DFT results

compound	case	theory	remark	n-type Schottky barrier with polarisation pointing away from the interface [eV]	electron SBH at the interface on the head side of the polarization vector [eV]	hole injection barrier at the electrode from which the polarization points away [eV]	p-type Schottky barrier with polarisation pointing towards the interface [eV]
shorted MFM stack of RuAl(110)/o-Hf<sub>0.5</sub>Zr<sub>0.5</sub>O<sub>2</sub>(001) (Pca21)/RuAl(110)	8 cation planes thick, ordered alloy, CsCl-type RuAl strained to fit the film, abrupt single-domain model, polarization counted from cubic fluorite, with 1 O added for each outermost cation at its top interface, polarized away from the top interface	PBEsol with a finer k-mesh on r2SCAN+rVV10 geometries	the same calculation in HSE06 missed its lab check; an electrode reconstructed	1.44	1.50	2.61	2.55
shorted capacitor of wurtzite Al0.67Sc0.33N (0001) on Al(111) and under Ru(0001)	8 cation planes thick, ordered alloy with zigzag chains of the rarer cation, fcc Al and hcp Ru strained to fit the film, abrupt single-domain model, polarized toward the top interface	LDA on r2SCAN+rVV10 geometries	the same calculation in HSE06 missed its lab check; an electrode reconstructed	0.81	1.50	2.10	1.40
MFM capacitor at V = 0 (film: Pca21 Hf<sub>0.5</sub>Zr<sub>0.5</sub>O<sub>2</sub> (001), both electrodes: RuO<sub>2</sub> (100) with O termination)	8 cation planes thick, ordered alloy, rutile RuO2 strained to fit the film, abrupt single-domain model, polarization counted from cubic fluorite, with 1 O added for each outermost cation at its top interface, polarized toward the top interface	PBEsol on r2SCAN+rVV10 geometries	the same calculation in HSE06 missed its lab check; carriers spilled into the film in r2SCAN+rVV10, so barriers and fields reflect a pinned band edge, not the interface	3.15	4.57	0.96	-0.47
MFM capacitor at V = 0 (film: Pca21 HfO<sub>2</sub> (001), both electrodes: W (110))	8 cation planes thick, bcc W strained to fit the film, abrupt single-domain model, polarization counted from cubic fluorite, with 1/2 H added for each outermost cation at its top interface, polarized toward the top interface	r2SCAN+rVV10	the same calculation in HSE06 missed its lab check	1.87	2.20	3.11	2.78